Computed values

At the DFT-HSE06 level, a (100) film of Hf5In2 (about 13 Å thick ({211} on the underlying cubic axes), with Zr for the outermost Hf) shows a computed band-gap energy of 0.00 eV. According to DFT (LDA), F_N in pyrite-type SiN₂ (1 of 16 replaced) (remark: doubtful: it includes the strain energy of another functional's geometry) has a substitution energy E_sub of 0.37 eV. According to HSE03, the (0 1 0) surface plane of InGa₃N₂As₂ [Cm, no. 8] (5.4 Å thick film) has a computed lowest direct bandgap of 1.184 eV. According to DFT (LDA), V_K⁰ in antifluorite potassium polonide (periodic cell with 24 atoms) has a total magnetic moment per cell of 0.996 μ_B and a largest local magnetic moment (spin contribution) of 0.200 μ_B. According to optB86b-vdW, Bi₆MoO₁₂ [R3̄, no. 148] (remark: doubtful: it includes the strain energy of another functional's geometry) has a ΔE_f of -1.57 eV per atom. According to DFT-HSE06, Sn substituting for Al (next to 4 N) in Al5N4As [Cm] (1 in 15) has an electronic density of states near the Fermi level (within about 0.4 eV) of 0.050 states/eV per atom. According to PET-OMat-S (machine-learned potential), the (0 0 1) surface plane of Zr₃NbN₃ [Cmcm, no. 63] (9.2 Å thick film) has a surface formation energy of 1.43 J/m2. At the HLE17 level, the (100) surface of In2TiO3 [Pnma] (17.9 Å film) shows an electron affinity (EA) of 3.88 eV. At the MS1 level, Caᵢ⁰ in CaMgCu [P31m, no. 157] (27 atoms per supercell, pure elements as reference) (remark: doubtful: it includes the strain energy of another functional's geometry) shows a ΔE_f of 2.79 eV. According to DFT-r2SCAN, Co_Li (site 2 of 5) in Li₄WO₅ [P1̄, no. 2] (1 of 16 replaced) has a substitution energy E_sub of 3.32 eV. At the DFT-HSE06 level, the (0 1 0) surface plane of Ti₃Mo₅ [C2/m, no. 12] (6.7 Å thick film) shows a computed band-gap energy of 0.00 eV. At the DFT-r2SCAN level, Ni₃PtAg₂Cu₂Al₈ [Fmm2, no. 42] shows a Ni–neighbour distance averaged over the 12 closest atoms of 2.626 Å.